Computed values

formula  symmetry  system  method  remark  result
ZnGeN2  P3m1  -  PBE  -  lattice parameter along the a axis 3.213 Å; c 5.358 Å
ordered PtS0.5Te0.5  -  neutral V_Te in a sheet, 36-atom cell  LDA  doubtful  work function Φ 4.75 eV